First-principles data

Formula, Symmetry, Theory, Energy of mixing from Tl2HgSe2 and Tl2CdSe2 in the Pbam structure [meV/atom]
Cd1 Hg1 Se4 Tl4, P2/m, hybrid DFT (HSE06), 0.046